Computed values

With r²SCAN, we obtain for Bi2ZnZrO6 (P2_1, No. 4) a density of 8.30 g/cm³, an energy above the lowest-energy combination of other phases of 84 meV atom⁻¹ and a cohesive energy per atom of 4.88 eV atom⁻¹.

Calculations on Bi2ZrSnS6 (P2_1/m, No. 11) with r²SCAN+rVV10 yield a density of 5.77 g/cm³, an energy above the lowest-energy combination of other phases of 9 meV atom⁻¹ and a cohesive energy per atom of 4.17 eV atom⁻¹.

With r²SCAN, we obtain for Ga4Si (P2/c) a density of 5.20 g/cm³, a cohesive energy per atom of 3.17 eV atom⁻¹ and a density of states at the Fermi energy of 0.151 per eV per atom.

With r²SCAN+U, we obtain for GeMo2O6 (Pnnm, No. 58) a density of 6.18 g/cm³.